Formula; Symmetry; System; Method; Result
Ba2Pd4SbS7; P1; middle pair; HISS; "calculated largest energy gap near the Fermi level 0.774 eV; calculated E_LUMO − E_HOMO 0.774 eV"
Zr6PtPd; I4/mmm; (100) surface, 11.7 Å film; HSE06 hybrid DFT; WF 3.76 eV
4Hb-TaSe2; P63/mmc; -; BEEF-vdW; D(E) averaged from about 0.4 eV below to about 0.4 eV above EF 0.564 states/eV per atom
thortveitite-type Sc2Ge2O7; -; Cu_Ge, 16.7% Cu; HSE06 hybrid DFT; "lattice constant a 6.416 Å; b lattice parameter 8.801 Å; unit-cell parameter c 4.963 Å; ⟨dNN⟩ (dopant site, 4-fold coordination) 1.842 Å; relative change in mean atomic volume 0.283 %"